First-principles data

LaCd9Zn2 [I41/amd] by DFT (r2SCAN) => elastic shear modulus 30 GPa, Young's modulus (Y) 78 GPa
cubic ordered ZnSe0.75S0.25 [P-43m] by r2SCAN+rVV10 => elastic shear modulus 31 GPa, Young's modulus (Y) 81 GPa
PbBi6S4 [R-3m] by DFT (r2SCAN) => elastic shear modulus 16 GPa, Young's modulus (Y) 40 GPa
rhombohedral SrBi2Se4 [R-3m] by r2SCAN+rVV10 => elastic shear modulus 22 GPa, Young's modulus (Y) 54 GPa
tetragonal K5Ni2O4F [I4/mmm] by r2SCAN+U => elastic shear modulus 17 GPa, Young's modulus (Y) 43 GPa
MgBe2B2 [P-3m1] by r2SCAN+rVV10 => elastic shear modulus 36 GPa, Young's modulus (Y) 98 GPa
monoclinic Sb4O4BrF3 [P2_1/m] by r2SCAN+rVV10 => elastic shear modulus 16 GPa, Young's modulus (Y) 40 GPa
BaCaN4 [C2/m] by DFT (r2SCAN) => elastic shear modulus 33 GPa, Young's modulus (Y) 86 GPa
cubic Li7MgCu4Ge3Si [P-43m] by r2SCAN+rVV10 => elastic shear modulus 49 GPa, Young's modulus (Y) 120 GPa
tetragonal FeCo4Ir [P4/mmm] by DFT (r2SCAN) => elastic shear modulus 110 GPa, Young's modulus (Y) 282 GPa
triclinic C12H11BNF3 [P1] by r2SCAN+rVV10 => elastic shear modulus 3 GPa, Young's modulus (Y) 9 GPa
orthorhombic YSc2O4 [Cmcm] by DFT-PBEsol => elastic shear modulus 100 GPa, Young's modulus (Y) 254 GPa